Simulation summary

At the DD-r2SCAN level, Ti on Si's site next to interstitial C in 4H-SiC in P63mc (in its lowest form at each charge) (remark: not checked against measurements) shows a V_rel (q = -1, EF = VBM) of 17.3 Å³, a ΔV_rel (q = -1, EF = EC) of 16.8 Å³, a change in formation energy per unit tensile biaxial strain in the (001) plane for charge state -1 with the Fermi level at the valence band maximum of -591 meV/%, a strain sensitivity of the defect formation energy under [100] uniaxial tensile stress, signed minimum over orientations (q = -1, Fermi level at VBM) of -301 meV/% and a strain coefficient of the formation energy (tension positive) for uniaxial loading along [100] with free lateral relaxation, most positive over orientations, charge -1, Fermi level at EV of -105 meV/%.
According to PBEsol, the band of the bend of OH bonded to two Zn (mixed with the bend of OH bonded to Ga and In; the lower in wavenumber of 2 such; one mode per cell) at the reacting site after the step O-SiH3* + H2O → O-SiH2(OH)* + H2 (earlier: SiH3(NiPr2) binds at O-H and loses NiPr2 as HNiPr2) on amorphous InGaZnO4 slab bearing 6.9 OH per square nanometer of surface (1.2 nm² cell) (remark: not checked against measurements; one small patch, and a learned potential made the glass; the product may have lower forms) has an IIR per cell (E ⊥ surface) of 2.0 km/mol.